DFT results

SrIrIn₆ intermetallic in No. 51, (011)-oriented surface, outermost layer Sr (out of SrIn₂), subsurface In, In, 2 In (out of SrIn₂) and Ir; r2SCAN; isotropic part of the surface stress tensor (positive for tension): 0.9 N/m
niobium cobalt boride NbCo₂B in No. 14, (010)-oriented surface, outermost layer 2 Co, subsurface NbB; r2SCAN; isotropic part of the surface stress tensor (positive for tension): 3.7 N/m
lanthanum cobalt arsenide LaCo₂As₂ in No. 139, (101)-oriented surface, outermost layer As, subsurface Co; r2SCAN; isotropic part of the surface stress tensor (positive for tension): 1.8 N/m
calcium zinc silicide Ca₂Zn₃Si in No. 69, (001)-oriented surface, outermost layer half a plane of Ca, subsurface 2 Zn; r2SCAN; isotropic part of the surface stress tensor (positive for tension): 1.7 N/m